Calculated properties

r2SCAN predicts that Tb$_3$Al$_6$C$_6$H$_2$ (R$\bar{3}$m) (face: (1 0 1)) has a percentage of total facet area from the dominant form in the equilibrium morphology of 47 % and a particle elongation (Gibbs–Wulff construction) of 1. r2SCAN predicts that BaCu$_2$O$_2$ (I4$_1$/amd) has a percentage of total facet area from the dominant form in the equilibrium morphology of 38 % and a flatness of the Wulff construction of 1.